Simulation summary

| formula | symmetry | method | volume, as a learned potential alone relaxes it [Å³ per atom] | formation energy, as a learned potential alone relaxes it [eV per atom] | energy above rivals, as a learned potential alone relaxes it [meV per atom] |
|---|---|---|---|---|---|
| PtZn | #198 | a learned potential, which relaxed it where DFT didn't | 14.36 | -0.506 | 128 |
| MgPtB | #65 | a learned potential, which relaxed it where DFT didn't | 14.14 | -0.154 | 404 |
| BeP | #139 | a learned potential, which relaxed it where DFT didn't | 15.20 | -0.279 | 100 |
| La$_2$NiPb$_6$ | #107 | the learned potential PET-OMATPES, at its own relaxed structure and not DFT's | 28.29 | -0.435 | 68 |
| KTiNi5Te2 | P4/mmm | a learned potential, which relaxed it where DFT didn't | 17.64 | -0.450 | 43 |
| LuRhZn4 | F-43m | a learned potential, which relaxed it where DFT didn't | 15.10 | -0.489 | -41 |
| Rh2Sb | Fm-3m | a learned potential, which relaxed it where DFT didn't | 17.69 | -0.352 | 88 |
| LaAg$_2$O | #129 | a learned potential, which relaxed it where DFT didn't | 19.96 | -1.502 | 147 |
| Ti$_2$Ge$_2$SbTe | #99 | a learned potential, which relaxed it where DFT didn't | 18.78 | -0.528 | 6 |
| La$_2$YAg$_2$ | #127 | a learned potential, which relaxed it where DFT didn't | 28.40 | -0.168 | 43 |
| Ti$_3$FeBe$_3$Si$_2$ | #189 | a learned potential, which relaxed it where DFT didn't | 12.39 | -0.376 | 138 |
| BaCoSi | #62 | a learned potential, which relaxed it where DFT didn't | 24.46 | -0.345 | 91 |
| Ti$_4$Pd$_3$Si$_5$ | #6 | a learned potential, which relaxed it where DFT didn't | 14.47 | -0.713 | 54 |
| Lu$_2$OsCF$_2$ | #71 | a learned potential, which relaxed it where DFT didn't | 14.06 | -2.127 | 117 |
| PbHgI$_4$ | #8 | the learned potential PET-MAD, at its own relaxed structure and not DFT's | 44.18 | -0.543 | 29 |
| La3Hg4Ge | I4/mcm | a learned potential, which relaxed it where DFT didn't | 26.58 | -0.659 | 55 |
| Nb$_2$N$_3$ | #164 | a learned potential, which relaxed it where DFT didn't | 11.81 | -0.707 | 343 |
| Li$_4$Y$_3$Pd$_4$Sb$_4$ | #215 | a learned potential, which relaxed it where DFT didn't | 19.00 | -0.973 | 54 |
| Sc$_2$CP | #194 | a learned potential, which relaxed it where DFT didn't | 15.36 | -0.947 | 165 |
| LuZrH$_6$ | #200 | a learned potential, which relaxed it where DFT didn't | 7.30 | -0.452 | 110 |
| ScBC | P-6m2 | a learned potential, which relaxed it where DFT didn't | 8.81 | -0.673 | 15 |
| SrRhCdH | P-6m2 | a learned potential, which relaxed it where DFT didn't | 18.11 | -0.332 | 95 |
| Mo2CuBe3 | R-3m | a learned potential, which relaxed it where DFT didn't | 10.87 | -0.174 | 47 |
| CaSn4Sb4Te | I4/mmm | a learned potential, which relaxed it where DFT didn't | 28.93 | -0.318 | 89 |